crystal  system  theory  remark  barrier height from the adsorbed reactant to the transition state [eV]
acetylacetonate transfer from adsorbed Al(acac) to the Rh(100) surface to leave a bare Al adatom  acac: acetylacetonate  optB88-vdW//rev-vdW-DF2  the same calculation in rev-vdW-DF2 missed its lab check; DFT didn't follow the whole path  0.99
reaction Ir(EtCp)* → Ir* + (EtCp)* on Ir(100)  -  RPBE//rev-vdW-DF2  DFT didn't follow the whole path  1.88